## C3 Ge1 Si4 [Amm2], neutral missing germanium atom, 32 atoms per supercell
DFT (PBEsol) results
density of states within about 0.4 eV of the Fermi level: 0.125 states/eV per atom

## HfTi7C2N2 [Pmm2], O substituting for N (next to 2 Hf and 4 Ti), 1 in 6
HSE06 hybrid DFT results
density of states within about 0.4 eV of the Fermi level: 0.386 states/eV per atom

## Cu1 O6 Sc1 Sr2 [Fm-3m]
MS-PBEl results
density of states within about 0.4 eV of the Fermi level: 0.434 states/eV per atom

## Ni3 O8 Sb1 Zn2 [R-3m], gallium substitutional on zinc, 1-in-4 replacement
r2SCAN meta-GGA results
remark: not the ground state
density of states within about 0.4 eV of the Fermi level: 0.204 states/eV per atom
spin polarisation near the Fermi level: 70.63 %
net spin moment of the cell: 11 μB
largest spin moment on one atom: 1.572 μB

## Nb1 Ni2 Si4 Ti1 [P4mm], germanium substitutional on silicon (site 2 of 3), 1-in-16 replacement
OFR2 results
density of states within about 0.4 eV of the Fermi level: 0.644 states/eV per atom

## AgAl7 [P4/mmm]
r2SCAN+SOC results
remark: doubtful
density of states within about 0.4 eV of the Fermi level: 0.341 states/eV per atom

## Cu2 Zn3 [Fdd2]
DFT (PBEsol) results
density of states within about 0.4 eV of the Fermi level: 0.208 states/eV per atom

## Ga2 Mg8 Pb1 Sn1 [I4/mmm]
HSE06 hybrid DFT results
density of states within about 0.4 eV of the Fermi level: 0.300 states/eV per atom

## Pt2 W1 [Immm], bismuth substitutional on tungsten, 1-in-9 replacement
DFT (PBEsol) results
density of states within about 0.4 eV of the Fermi level: 0.529 states/eV per atom

## TaB2 (tantalum diboride) [P-3m1], copper substitutional on tantalum, 1-in-18 replacement
r2SCAN meta-GGA results
density of states within about 0.4 eV of the Fermi level: 0.275 states/eV per atom

## γ-Nb4N3 [I4/mmm], tungsten substitutional on niobium (5-fold site), 1-in-20 replacement
r2SCAN+SOC results
density of states within about 0.4 eV of the Fermi level: 0.368 states/eV per atom

## Co4 Ni2 Pd1 Pt5 [P1]
HSE06 hybrid DFT results
density of states within about 0.4 eV of the Fermi level: 0.287 states/eV per atom
spin polarisation near the Fermi level: -11.55 %
largest spin moment on one atom: 2.270 μB